First-principles data

| Crystal | Space group | System | Theory | Remark | Result |
|---|---|---|---|---|---|
| MoAl12 | Im-3 | - | PBEsol+DMFT | - | largest long-lived d-shell local moment in the paramagnetic state 0.000 μB; maximum short-time (τ = 0) d-shell moment 1.693 μB |
| LaY2Sc2 | - | (101) film, about 12 Å thick (on the ordered crystal's own axes), with Hf for the outermost Sc | GGA-PBEsol | - | work function Φ 3.09 eV |
| Hg$_2$CdSTe$_2$(100) | Imm2 | 8.9 Å film | r²SCAN | - | conduction band minimum below the vacuum level 4.59 eV |
| MoWS$_2$Se$_2$ | P-6m2 | vanadium incorporated on the tungsten sublattice (next to 6 S), 1 in 6 | rVV10 | - | substitution energy -0.42 eV |
| Mo$_2$Ta$_6$Hf(001) | C2/m | 9.4 Å film | HSE | - | calculated VBM–CBM gap 0.00 eV |
| ZrHfS$_2$Te$_2$ | Cm | two-dimensional structure, 1 layer | HISS | - | calculated lowest direct bandgap 1.004 eV |
| PtCo$_4$Fe | - | (10-10) thin film, about 10 Å thick, with Ni for the outermost Co | GGA-PBEsol | - | net spin moment 1.42 Bohr magnetons per atom |
| MoTa$_3$N$_4$(110) | P2/m | 7.5 Å film | HISS | - | calculated VBM–CBM gap 0.00 eV |
| Cd$_2$PbSeTe$_2$(010) | Cm | 11.3 Å film | HSE12s | - | calculated VBM–CBM gap 1.91 eV |
| Nb3V3IrAu | R3 | - | r²SCAN | - | mean atomic volume 15.6 Å^3/atom |
| CdMgSSe(11-20) | P3m1 | 8.3 Å film | HSE | - | average distance from each atom to its closest neighbor 2.480 angstrom; film thickness (nucleus to nucleus) 6.675 angstrom; shortest interatomic contact 2.363 angstrom |
| Mo$_2$TaN$_3$(10-10) | P-31m | 12.9 Å film | GGA-PBEsol | - | density of states N(E) averaged over approximately E$_F$ ± 0.2 eV 0.454 states/eV per atom |
| Pd$_6$Se$_7$Cl | Pm | far pair | HISS | - | density of states N(E) averaged over approximately E$_F$ ± 0.4 eV 0.375 states/eV per atom |
| Y$_8$SiSe$_3$S$_4$ | R-3m | point defect I$_{Se}$, 1 in 6 | LDA | doubtful: it includes the strain energy of another functional's geometry | substitution energy 1.92 eV |
| AlNb$_5$(010) | Cmmm | 6.8 Å film | r²SCAN+SOC | - | work function Φ 4.81 eV |
| Ir$_8$ZrY$_3$ | Cm | point defect V$_{Ir}^{0}$ (site 2 of 4), 36-atom cell | r²SCAN | - | mean radial shift ⟨Δr⟩ of the defect's first neighbours (negative if inward) -0.021 angstrom; maximum host-atom displacement 0.149 angstrom |
| Mo$_2$W$_2$STe$_7$ | P3m1 | point defect V$_{Te}^{0}$ (site 3 of 7), 36-atom cell, from the pure elements | rVV10 | - | formation enthalpy 2.40 eV |
| WV$_2$Si$_6$ | C222 | point defect W$_{V}^{0}$, 36-atom cell, from the pure elements | PET-OMat-S (machine-learned potential) | - | formation enthalpy 0.61 eV |
| Zn$_5$CuHf$_6$(001) | Immm | 20.7 Å film | r²SCAN | - | average distance from each atom to its closest neighbor 2.807 angstrom; film thickness (nucleus to nucleus) 18.69 angstrom; shortest interatomic contact 2.738 angstrom |
| ZnCaPH(11-20) | P6$_3$mc | 7.9 Å film | r²SCAN | - | surface energy per unit area 0.80 J/m^2 |
| AuNi5Se8 | F-43m | neutral Se vacancy (next to 1 Au and 3 Ni), 28-atom cell | HSE | - | density of states N(E) averaged over approximately E$_F$ ± 0.4 eV 0.402 states/eV per atom |
| BZO(10-10) | R-3c | 3.4 Å film | HSE | - | conduction band minimum below the vacuum level 1.49 eV |
| Ga$_2$InS$_2$Se | Cm | - | r²SCAN+D3(BJ) | - | calculated VBM–CBM gap 1.69 eV |
| AlCrSe$_3$ | Cmc2$_1$ | two-dimensional structure, 1 layer | r²SCAN+rVV10 | - | ionization potential (IP) 6.08 eV |